Simulation summary

Calculations on a N vacancy defect adjacent to a P-for-Si substitution in beta-Si3N4 (S = 1/2 center of charge +1 and roughly C1 symmetry, on the N site coordinated by 3 Si at 1.74 Å on average) with r2SCAN on HSE06 geometries (remark: this charge is never the stable one) yield a spin population summed over all N atoms of 0.34 electrons, a spin population summed over all P atoms of 0.28 electrons and a spin population summed over all Si atoms of 0.38 electrons.

With HSE06, we obtain for an O vacancy defect in sinoite (Si2N2O) (charge state +1, total spin 1/2, point group approx. Cs) (remark: this charge is never the stable one) a spin population summed over all N atoms of 0.33 electrons, a spin population summed over all O atoms of 0.03 electrons and a spin population summed over all Si atoms of 0.64 electrons.